orthorhombic titanium disilicide (Fddd) (Si excess of 0.2 at.%, cell axes labeled in order of increasing length) was studied in r2SCAN + dilute-defect thermodynamics (remark: this method missed its lab check on diffusion in compounds; a lower path may exist), where its effective diffusion activation energy parallel to c at 300 °C, divacancy mechanism, including formation and migration terms equals 5.05 eV.